r²SCAN ΔSCF on r²SCAN+rVV10 geometries gives an O atom (bonded to Mo; accepting an H bond from O) of intact adsorbed MoO2Cl2 on a-HfO$_2$ functionalized with OH at 6.7 groups/nm² (adsorbate coverage of 0.84 per nm²) (remark: its lab check passed, but had no case like this; one small patch, and a learned potential made the glass) an initial-state contribution to the O 1s core-level shift relative to the substrate peak of 1.68 eV.
HSE06 gives a Ge-on-N substitution in wurtzite AlN (charge +2, spin 3/2, about C3v symmetry, nucleus: Al with 3 N at 1.84 Å and 1 Ge at 2.40 Å, 2.4 Å from the atom with the most spin, mean of 3 alike) (remark: the isotropic part lacks core polarization) an aluminum-27 A-tensor principal value closest to zero of 7.44 MHz, a principal ²⁷Al hyperfine coupling of second-largest magnitude of 7.57 MHz and a largest-magnitude principal component of A(²⁷Al) of 27.7 MHz.